Calculated properties

B1 MgO, Ga_Mg-Vac_O, charge -1, atom: O with 5 Mg at 1.96 to 2.09 Å and 1 Ga at 2.49 Å, 2.5 Å from the defect by r2SCAN ΔSCF (remark: such values missed their lab check) => initial-state term of ΔE_B(O 1s) (defective minus perfect crystal) -0.94 eV
amorphous InGaZnO_x (In/Ga/Zn molar ratio 1/3/2), Zn atom (bonded to 5 O; 3.17 Å from the defect) at an O vacancy (charge 0; the missing O was bonded to 1 In and 2 Ga; nearest metals Ga at 1.6 Å, Ga at 1.8 Å, In at 2.5 Å, Ga at 3.0 Å and Zn at 3.2 Å) by LAK on r2SCAN geometries (remark: such values missed their lab check; a learned potential made the glass) => ⁶⁷Zn quadrupolar coupling constant C_Q 21.1 MHz